DFT results

| crystal | symmetry | system | method | result | measured |
|---|---|---|---|---|---|
| Fe2 Ni2 O9 Se2 | P321, trigonal | - | r²SCAN+U+rVV10 | calculated density 4.93 g cm⁻³; signed distance to the hull of all other phases (positive above) 38 meV atom⁻¹ | - |
| silver(I) bromide | P-42_1m, tetragonal | - | r²SCAN+rVV10 | calculated density 6.44 g cm⁻³; signed distance to the hull of all other phases (positive above) 27 meV atom⁻¹; cohesive energy Ec 2.73 eV per atom | AgBr (Fm-3m): cohesive energy = 496.8 kJ/mol, or 2.5745 eV per atom (298 K); AgBr (cubic, Fm-3m): density = 6473 kg/m³ (293 K) |
| Mn2Sc2S5 | C2/m | - | r²SCAN+rVV10 | calculated density 3.44 g cm⁻³; cohesive energy Ec 5.09 eV per atom | - |
| Ni1 Sn2 Te3 | P3, trigonal | - | r²SCAN+rVV10 | calculated density 6.78 g cm⁻³; signed distance to the hull of all other phases (positive above) 76 meV atom⁻¹; cohesive energy Ec 3.43 eV per atom; D(EF) 0.28 per eV per atom | - |
| La2 Mg1 Se6 Zr1 | Pnnm, orthorhombic | NM calculation | r²SCAN | calculated density 5.66 g cm⁻³; cohesive energy Ec 4.93 eV per atom | - |
| Bi1 O4 W1 | C2/m, monoclinic | - | r²SCAN+U | calculated density 9.39 g cm⁻³; signed distance to the hull of all other phases (positive above) 108 meV atom⁻¹; D(EF) 0.09 per eV per atom | - |
| Ca1 Hf5 Pd1 | P2_1/m, monoclinic | - | r²SCAN | calculated density 10.80 g cm⁻³; signed distance to the hull of all other phases (positive above) 240 meV atom⁻¹; cohesive energy Ec 5.42 eV per atom; D(EF) 0.85 per eV per atom | - |
| Mn2Sc2Se5 | C2/m | - | r²SCAN+rVV10 | calculated density 4.99 g cm⁻³; signed distance to the hull of all other phases (positive above) 33 meV atom⁻¹; cohesive energy Ec 4.68 eV per atom | - |